one N2 molecule on free-standing graphene with a divacancy, at the TS for diffusion through the layer | RPBE-D3(0) on r²SCAN+rVV10 geometries (remark: bonds of the sheet break open; the gas bonds to the opening on its way, and may stay there; the molecule splits and forms again on the way; the molecule can also react with the sheet) | μ_anti,max (PAW sphere) 0.38 μ_B | m_max in the PAW sphere 0.39 μ_B